Simulation summary

When the dissociation of adsorbed CH3CNHCH2 into adsorbed CH3CNHCH and H on Ir(111) is calculated with harmonic transition-state theory on r2SCAN+rVV10//rev-vdW-DF2 (remark: the same calculation in rev-vdW-DF2 missed its lab check on barriers), the log10 of the forward rate constant in s⁻¹ (200 °C) is 9.2, the log10 of the forward rate constant in s⁻¹ (300 °C) is 9.9, the log10 of the forward rate constant in s⁻¹ (400 °C) is 10.3 and the log10 of the backward rate constant in s⁻¹ (300 °C, per site at unit coverages) is 6.6.
We ran harmonic transition-state theory on RPBE//rev-vdW-DF2 on the reaction Ru(acac)2* + H* → Ru(acac)* + Hacac* on Ru(10-11) (Hacac: acetylacetone (enol), acac: acetylacetonate) (remark: only an estimate, as no saddle converged) and found that its log10 of the forward rate constant in s⁻¹ (200 °C, per site at unit coverages) is -2.8, its log10 of the forward rate constant in s⁻¹ (300 °C, per site at unit coverages) is 0.3 and its log10 of the forward rate constant in s⁻¹ (400 °C, per site at unit coverages) is 2.4.
We ran harmonic transition-state theory on rev-vdW-DF2 on the reaction cyclo[C(CH3)CH2CH2CHCHCH]* → cyclo[C(CH3)CH2CHCHCHCH]* + H* on Mo(110) (remark: this method missed its lab check on barriers) and found that its log10 of the forward rate constant in s⁻¹ (200 °C) is 11.4, its log10 of the forward rate constant in s⁻¹ (300 °C) is 11.8, its log10 of the forward rate constant in s⁻¹ (400 °C) is 12.1, its log10 of the backward rate constant in s⁻¹ (300 °C, per site at unit coverages) is 5.2 and its log10 of the reaction probability per collision from the gas (300 °C) is 0.0.
We ran harmonic transition-state theory on rev-vdW-DF2 on the reaction Rh(EtCp)(CO)2* + O* → Rh(CO)2* + cyclo[C(CH2CH3)(O)CHCHCHCH]* on Rh(111) (remark: this method missed its lab check on barriers; the saddle is only one stage's, and another may be higher; DFT didn't follow the whole path) and found that its log10 of the forward rate constant in s⁻¹ (200 °C, per site at unit coverages) is -6.5, its log10 of the forward rate constant in s⁻¹ (300 °C, per site at unit coverages) is -3.4, its log10 of the forward rate constant in s⁻¹ (400 °C, per site at unit coverages) is -1.1 and its log10 of the backward rate constant in s⁻¹ (300 °C, per site at unit coverages) is -0.2.